First-principles data

| Compound | Space group | System | Theory | Remark | ΔE_f [eV] |
|---|---|---|---|---|---|
| Fe₄CoAl₂ | R-3m, #166 | Al(Fe) (q = 0) (next to 4 Al, 3 Co and 7 Fe), 28-atom host supercell, chemical potentials taken from the elemental phases | HSE06 | doubtful: it includes the strain energy of another functional's geometry | -0.40 |
| PtPd3Al3Ge | R3 | neutral Pt vacancy, 32-atom cell, from the pure elements | r2SCAN | - | 2.28 |
| BaOsBiO₆ | P312, #149 | Hᵢ (q = 0), 27-atom host supercell, chemical potentials taken from the elemental phases | TM | doubtful: it includes the strain energy of another functional's geometry | 0.98 |
| Cs2CaMnF6 | Fm-3m | neutral F vacancy, 30-atom cell, from the pure elements | HSE06 | doubtful: the run may have ended in a false, metastable or unconverged electronic or spin state | 6.40 |
| HfRh₃B | Pm-3m, #221 | V(Rh) (q = 0), 35-atom host supercell, chemical potentials taken from the elemental phases | MACE-MPA-0 (machine-learned potential) | - | 0.69 |
| Sc3InO | Pm-3m | neutral O vacancy, 35-atom cell, from the pure elements | r2SCAN | - | 6.85 |
| MgCd₄HgTe₆ | Cm, #8 | Mgᵢ (q = 0), 36-atom host supercell, chemical potentials taken from the elemental phases | HSE06 | doubtful: it includes the strain energy of another functional's geometry | -0.05 |
| TiSnS₄ | P3m1, #156 | S(Sn) (q = 0) (site 2 of 2), 36-atom host supercell, chemical potentials taken from the elemental phases | HSE06+D3(BJ) | doubtful: it includes the strain energy of another functional's geometry | 3.36 |
| HfPtNi₄ | F-43m, #216 | Hf(Ni) (q = 0), 24-atom host supercell, chemical potentials taken from the elemental phases | HSE06 | doubtful: it includes the strain energy of another functional's geometry | -0.17 |
| MgZn₅S₃Te₃ | P3m1, #156 | V(Te) (q = 0) (site 3 of 3), 36-atom host supercell, chemical potentials taken from the elemental phases | PBEsol | - | 1.92 |
| AsTe₂ | P2₁, #4 | V(Te) (q = 0) (site 1 of 4), As-rich environment, 36 atoms per supercell | PET-OMat-S+D3(BJ) (machine-learned potential) | doubtful: it relaxed to a cell whose proportions differ from the given one's by over 8% | 1.27 |
| Sc₂HfIr₂ | P-3m1, #164 | Bᵢ (q = 0), 45-atom host supercell, chemical potentials taken from the elemental phases | TPSS | doubtful: it includes the strain energy of another functional's geometry | 0.88 |
| CaNiCu₄ | P-6m2, #187 | Niᵢ (q = 0), 36-atom host supercell, chemical potentials taken from the elemental phases | LDA | doubtful: it includes the strain energy of another functional's geometry | 1.28 |
| VMo2TaS8 | Pmm2 | neutral S vacancy (next to 2 Mo and 1 V), 24-atom cell, from the pure elements | rVV10 | - | 2.81 |
| Mg₃ScZn₈ | P3m1, #156 | Sc(Zn) (q = 0) (site 4 of 4), 36-atom host supercell, chemical potentials taken from the elemental phases | PBEsol | - | 0.54 |
| Pd₆ZnBi | P4/mmm, #123 | V(Zn) (q = 0), 32-atom host supercell, chemical potentials taken from the elemental phases | r2SCAN+SOC | doubtful: it includes the strain energy of another functional's geometry | 2.76 |
| ScZr₃Rh₁₂ | P4/mmm, #123 | V(Rh) (q = 0) (site 3 of 5), 32-atom host supercell, chemical potentials taken from the elemental phases | PET-MAD-S 1.6 (machine-learned potential) | - | 2.18 |
| Ti3VC3 | Cmcm | neutral Ti interstitial, 28-atom cell, from the pure elements | optB88-vdW | doubtful: it includes the strain energy of another functional's geometry | 2.30 |
| Ta₇VC₈ | P-1, #2 | Vac(C) (q = 0) (site 1 of 4), 32-atom host supercell, chemical potentials taken from the elemental phases | PBEsol | - | 0.60 |
| Al₅PAs₂Sb₂ | R3m, #160 | Cuᵢ (q = 0), 40-atom host supercell, chemical potentials taken from the elemental phases | r2SCAN+D3(BJ) | - | 1.67 |
| RhPd₄ | R-3m, #166 | V(Pd) (q = 0) (next to 12 Pd), Pd-rich environment, 35 atoms per supercell | SevenNet-0 (machine-learned potential) | - | 0.87 |
| YNi₄As₂ | P4₂/mnm, #136 | V(As) (q = 0), 28-atom host supercell, chemical potentials taken from the elemental phases | HSE06 | doubtful: it includes the strain energy of another functional's geometry | 3.17 |
| Fe4GaGe3 | R3 | neutral Ga vacancy, 32-atom cell, from the pure elements | MACE-MPA-0 (machine-learned potential) | - | 1.51 |
| TaCo₂Al₅ | I4/mmm, #139 | V(Ta) (q = 0), 40-atom host supercell, chemical potentials taken from the elemental phases | r2SCAN+rVV10 | - | 1.68 |